Task: estimate the r2SCAN+rVV10 result for NpSrBa2S6 (P21/c, #14).
Answer: mean electron mass 3.80 m_e

Q: What does DFT (r2SCAN) give for AlIrHf (Cmcm, #63)?
A: The bulk modulus is 188 GPa.

Q: What does r2SCAN+rVV10 give for C18H22Cl4N6O4Pt (P-1, #2)?
A: The electrons per atom (filled shells, Pt 5d) is 7.9, the band centre from the valence band top (filled shells, Pt 5d) is -3.58 eV, the electrons per atom (filled shells, C 2p) is 2.8, the band centre from the valence band top (filled shells, C 2p) is -4.69 eV, the electrons per atom (filled shells, O 2p) is 4.3 and the band centre from the valence band top (filled shells, O 2p) is -3.54 eV.

Q: What does DFT (r2SCAN) give for Ga2Ni5Si (I4/mmm, #139)?
A: The resistivity times mean free path along worst axis is 13.6 ×10⁻¹⁶ Ω m².

Task: estimate the DFT (r2SCAN) result for BaAl5 (P6/mmm).
Answer: unscreened plasma energy of free electrons 5.93 eV, least unscreened plasma energy over polarisations 5.47 eV, lowest plasmon 12.07 eV, plasmonic quality −ε1/ε2 at 633 nm 0.32, sunlight absorbed by an opaque piece 28 % and daylight through a 10 nm film 13 %

Q: What does DFT (r2SCAN) give for AcOF (R-3m, #166)?
A: The distance to the next valence band is 0.59 eV.

Q: What does DFT (r2SCAN) give for VTi5S10 (P-1, #2)?
A: The volume is 18.5 Å³/atom.

Q: What does hybrid DFT (HSE06) give for CH3NH3C4H5O6 (P1, #1)?
A: The calculated band gap is 6.10 eV.